DFT results

Task: estimate the r2SCAN+rVV10 result for a free-standing (100) film of 2 cation layers cut from polar orthorhombic (Pca21) HfO2 (polar axis c, bare) (remark: not checked against measurements).
Answer: total energy of the corresponding bulk phase relative to the bulk m-phase (P21/c) 44.8 meV per cation

Task: estimate the r2SCAN+rVV10 result for a freestanding (101)-oriented ZrO₂ thin film 8 cation layers thick, cut from the ferroelectric orthorhombic Pca2_1 phase (bulk P ∥ c, 1×2 cell, 3 × [OH⁻(ads) on the +P face, H⁺(ads) on the −P face] per 74 Å² cell) (remark: not checked against measurements).
Answer: total energy of the corresponding bulk phase relative to the bulk m-phase (P21/c) 34.8 meV per cation

Q: What does PBEsol on r2SCAN+rVV10 geometries give for a freestanding (001)-oriented Hf₀.₅Zr₀.₅O₂ thin film 6 cation layers thick, cut from the ferroelectric orthorhombic Pca2_1 phase (polar axis c, Hf and Zr in alternate planes, with 1 × (O²⁻ added on the positive face and O²⁻ taken off on the negative face) per 26 Å² cell, faces named by its polarization as cut) (remark: not checked against measurements)?
A: The total energy of the corresponding bulk phase relative to the bulk m-phase (P21/c) is 55.8 meV per cation.